Calculated properties

Calculations on a vacancy on the O sublattice in theta-aluminum(III) oxide (O site, CN = 3 (Al), d_avg = 1.79 Å, M = 1 μB (q = +1), 0 μB (q = 0), metastable at q = +1) with r2SCAN + one-dimensional multiphonon theory with HSE06 coupling (remark: one charge is never the lowest (negative U); other routes probably dominate; such values missed their lab check badly, and real capture can be far faster) yield an electron capture cross-section σ_n at room temperature via direct multiphonon emission, defect charge q = +1 before capture of 4e-19 cm². Calculations on a Ge–vacancy defect pair (Ge(Si)–V(Si)) in 4H-carborundum (at two h-type Si lattice sites, spin moment 3 μB in the -1 charge state and 2 μB in the -2 charge state, the -2 state being metastable rather than the lowest-energy form) with r2SCAN + one-dimensional multiphonon theory with HSE06 coupling (remark: the spin is unsure; the pair isn't bound at some charges; from an extrapolated curve; such values missed their lab check badly, and real capture can be far faster) yield an electron capture cross-section σ_n at room temperature via direct multiphonon emission, defect charge q = -1 before capture of 3.9e-18 cm². With DD-r2SCAN + one-dimensional multiphonon theory with HSE06 coupling, we obtain for P on N's site next to interstitial F in wurtzite GaN (space group P63mc) (net spin 0 μB at charge +1 and 1 μB at charge 0) (remark: one charge is never the lowest (negative U); one vibration describes it poorly; other routes probably dominate; such values missed their lab check badly, and real capture can be far faster) an electron capture cross-section σ_n at room temperature via direct multiphonon emission, defect charge q = +1 before capture of 1.3e-15 cm².